Calculated properties

Formula	Space group	Case	Theory	Remark	⁶⁹Ga isotropic hyperfine coupling [MHz]	b(⁶⁹Ga) (axial hf term, A∥ = a + 2b) [MHz]
wurtzite GaN	P63mc	Ge on Ga's site next to a vacancy of Ga, charge -1, spin 1/2, about Cs symmetry, nucleus: Ga with 4 N at 1.92 to 1.97 Å, 1.92 Å from the atom with the most spin	PBEsol on HSE06 geometries	the isotropic part lacks core polarization	-71.9	1.11
monoclinic Ga2O3	-	vacancy–nitrogen complex (VGa–NO), charge -1, spin 1/2, on the Ga site with 4 O at a mean 1.84 Å and the O site with 3 Ga at a mean 1.87 Å, about C1 symmetry, nucleus: Ga with 3 O at 1.83 to 1.88 Å and 1 N at 1.93 Å, 1.93 Å from the atom with the most spin	r2SCAN on HSE06 geometries	this charge is never the stable one; the isotropic part lacks core polarization; in a test radical the isotropic part was over 25% off the all-electron value	-122	6.17